Simulation summary

BaLaPSe [R3m] by rev-vdW-DF2 -> theoretical E_g 0.8 eV
Al3B2As5 [Imm2, #44] by HISS -> theoretical E_g 1.7 eV
TiSn2TaSe8 [P2/m, #10] by DFT-LDA -> theoretical E_g 0.0 eV
VMo [Pmmn, #59] by HSE06 hybrid DFT -> theoretical E_g 0.0 eV
TiZnBi, (001) film, about 14 Å thick ({001} on the underlying tetragonal axes), with Sb for the outermost Bi by r2SCAN meta-GGA -> theoretical E_g 0.0 eV
SrLaNiO4 [Cmcm, #63] by r2SCAN meta-GGA -> theoretical E_g 0.0 eV
RuI3 [P-31m, #162], 2D form, 1 layer by rVV10 (remark: doubtful: the gap is so narrow that the bands may be crossed or inverted) -> theoretical E_g 0.1 eV
CuAgGaAlTe4 [C2, #5] by SCAN0 -> theoretical E_g 1.7 eV